Computed values

compound	space group	method	remark	result
Ti₄CoZn₃	P4/mmm	r2SCAN meta-GGA	-	nearest-neighbour Ti–Co distance 2.58 angstrom; nearest-neighbour Ti–Zn distance 2.71 angstrom
CsCuCl3	C2/c	r²SCAN+U+rVV10	-	net magnetic moment μ 0.00 Bohr magnetons per atom
TlIBr₂	R3̄m	r²SCAN+rVV10	-	convex hull distance ΔE_hull 111 meV per atom; E_coh 2.12 eV/atom; volumetric mass density 4.59 g/cm^3; heat of formation with spin-orbit effects included -0.391 eV/atom
MoOF	P3m1	r²SCAN+U+rVV10	-	elastic stiffness constant C11 293 GPa; elastic stiffness constant C12 76.6 GPa; elastic stiffness constant C13 33.8 GPa; elastic stiffness constant C33 41.7 GPa; elastic stiffness constant C44 20.7 GPa; elastic stiffness constant C14 -14.7 GPa
KEu(SO₄)F	P1̄	r2SCAN meta-GGA	-	electron effective mass 0.57 m₀
LaRhTe	P3m1	r2SCAN meta-GGA	metallic, and in good metals electrons carry most of the heat	bulk/shear modulus ratio 6.51; longitudinal wave velocity 3.70 km s⁻¹; shear-wave speed c_s 1.32 km s⁻¹; mean acoustic wave velocity 1.50 km s⁻¹; Debye temp. 154 K; κ_ph,min 0.42 W/m·K
Mg5PdZn2	I4/mcm	r2SCAN meta-GGA	-	Zn–Zn nearest-neighbor distance 2.47 angstrom; nearest-neighbour Mg–Zn distance 2.74 angstrom; nearest-neighbour Mg–Pd distance 2.84 angstrom
C₂H₃KN₈O₂	P1̄	r²SCAN+rVV10	-	nitrogen 2p occupation number per atom 3.3; VBM-referenced center of mass of the occupied N 2p partial DOS -4.50 eV; hydrogen 1s occupation number per atom 0.5; VBM-referenced center of mass of the occupied H 1s partial DOS -8.03 eV